Task: estimate the r2SCAN result for Y4Ir4Ga (C2/m).
Answer: real part of the dielectric function at 633 nm -0.58 and imaginary part of the relative permittivity at 633 nm 19

Task: estimate the r2SCAN result for ordered In0.5Ga2.5Sn2 (P4/mmm).
Answer: real part of the dielectric function at 633 nm -43 and imaginary part of the relative permittivity at 633 nm 20

Task: estimate the r2SCAN result for BaMgAg2In (I-4m2).
Answer: real part of the dielectric function at 633 nm -12 and imaginary part of the relative permittivity at 633 nm 8.4

Task: estimate the r2SCAN result for Ca2MgAu2Al3 (Cm).
Answer: real part of the dielectric function at 633 nm 1.5 and imaginary part of the relative permittivity at 633 nm 16

Task: estimate the r2SCAN result for ordered Ba0.5Ca0.5RuGe (P4mm).
Answer: real part of the dielectric function at 633 nm 6.1 and imaginary part of the relative permittivity at 633 nm 14

Q: What does r2SCAN give for BaPd6Sn4 (P-6m2)?
A: The real part of the dielectric function at 633 nm is -2.3 and the imaginary part of the relative permittivity at 633 nm is 12.

Task: estimate the r2SCAN result for Y3PtZn3Si2 (P-62m).
Answer: real part of the dielectric function at 633 nm 8.0 and imaginary part of the relative permittivity at 633 nm 20

Q: What does r2SCAN give for TaMoAu (P21/m)?
A: The real part of the dielectric function at 633 nm is 12 and the imaginary part of the relative permittivity at 633 nm is 25.